First-principles data

Zr3TeS2 (R32); DFT-LDA (remark: doubtful: it includes the strain energy of another functional's geometry); ΔH_mix relative to ZrTe (P-6m2) and ZrS (P-6m2) 137.3 meV/atom